With r2SCAN+U, we obtain for Tc3AlCu3YO12 (R-3) a shear elastic modulus of 105 GPa and a modulus of elasticity in tension of 274 GPa.
With DFT-r2SCAN, we obtain for MnZrSb (F-43m) a shear elastic modulus of 48 GPa and a modulus of elasticity in tension of 122 GPa.
With DFT-r2SCAN, we obtain for Li7AsO2 (Fd-3m) a shear elastic modulus of 37 GPa and a modulus of elasticity in tension of 92 GPa.
Calculations on IrYS3 (Pnma) with DFT-r2SCAN yield a shear elastic modulus of 60 GPa and a modulus of elasticity in tension of 153 GPa.
Calculations on MoGaO3 (R-3) with r2SCAN+U yield a shear elastic modulus of 81 GPa and a modulus of elasticity in tension of 217 GPa.
Calculations on MnTi2O6 (I41md) with r2SCAN+U yield a shear elastic modulus of 121 GPa and a modulus of elasticity in tension of 309 GPa.
With DFT-r2SCAN, we obtain for Y11VB18O3 (P3m1) a shear elastic modulus of 151 GPa and a modulus of elasticity in tension of 350 GPa.
Calculations on Nb3MnC (Cmcm) with DFT-PBEsol yield a shear elastic modulus of 121 GPa and a modulus of elasticity in tension of 311 GPa.
Calculations on ZrBa4N4 (P-1) with DFT-r2SCAN yield a shear elastic modulus of 20 GPa and a modulus of elasticity in tension of 54 GPa.
With r2SCAN+U, we obtain for MoNb2O6 (P2/c) a shear elastic modulus of 90 GPa and a modulus of elasticity in tension of 232 GPa.
With DFT-r2SCAN, we obtain for GaRu3Fe2 (P-3m1) a shear elastic modulus of 113 GPa and a modulus of elasticity in tension of 292 GPa.
With DFT-r2SCAN, we obtain for WRuO4 (P21) a shear elastic modulus of 111 GPa and a modulus of elasticity in tension of 290 GPa.
With DFT-r2SCAN, we obtain for Zr2CrGe2C (R-3m) a shear elastic modulus of 78 GPa and a modulus of elasticity in tension of 195 GPa.
Calculations on Ti4Fe11O20 (C2/c) with r2SCAN+U yield a shear elastic modulus of 52 GPa and a modulus of elasticity in tension of 140 GPa.
Calculations on Al8Fe3Mn (P42/mnm) (no spin) with DFT-r2SCAN yield a shear elastic modulus of 105 GPa and a modulus of elasticity in tension of 258 GPa.
With DFT-r2SCAN, we obtain for Ca4Nd4Cu3Al2O16 (I4/mmm) a shear elastic modulus of 78 GPa and a modulus of elasticity in tension of 198 GPa.
With DFT-r2SCAN, we obtain for IrScH6 (R-3m) a shear elastic modulus of 42 GPa and a modulus of elasticity in tension of 109 GPa.
With r2SCAN+U+rVV10, we obtain for Cu2ZnSi4CO12F2 (P-1) a shear elastic modulus of 28.5 GPa and a modulus of elasticity in tension of 72.5 GPa.
With r2SCAN+rVV10, we obtain for SnSb2Te (R-3m) a shear elastic modulus of 20 GPa and a modulus of elasticity in tension of 50 GPa.
Calculations on InNbCo2 (Fm-3m) with DFT-r2SCAN yield a shear elastic modulus of 92 GPa and a modulus of elasticity in tension of 237 GPa.
Calculations on Cd4Hg2Tl2Te7 (Cm) with r2SCAN+rVV10 yield a shear elastic modulus of 12 GPa and a modulus of elasticity in tension of 32 GPa.
Calculations on In3Fe4CoO12 (P63/mmc) with r2SCAN+U yield a shear elastic modulus of 62 GPa and a modulus of elasticity in tension of 167 GPa.
With r2SCAN+U, we obtain for CrAgO4 (P4/n) a shear elastic modulus of 13 GPa and a modulus of elasticity in tension of 30 GPa.
Calculations on GaCuSrN2 (P3m1) with DFT-r2SCAN yield a shear elastic modulus of 44 GPa and a modulus of elasticity in tension of 117 GPa.